Computed values

When Ca on Al's site next to Y on Al's site in wurtzite AlN (space group P63mc) (charge +1, spin 1, about Cs symmetry, nucleus: Al with 4 N at 1.85 to 1.95 Å, 1.95 Å from the atom with the most spin, mean of 2 alike) is calculated with PBEsol on HSE06 geometries, the quadrupole coupling constant CQ(²⁷Al) is 8.14 MHz and the spin density integrated over the atom's Voronoi cell is 0.002 electrons.

When Co incorporated on the Al sublattice in α-Al2O3 (space group R-3c) (charge -1, spin 3/2, about C3 symmetry, nucleus: Al with 6 O at 1.81 to 1.99 Å, 3.18 Å from the atom with the most spin, mean of 3 alike) is calculated with PBEsol on HSE06 geometries, the quadrupole coupling constant CQ(²⁷Al) is -3.82 MHz and the spin density integrated over the atom's Voronoi cell is 0.001 electrons.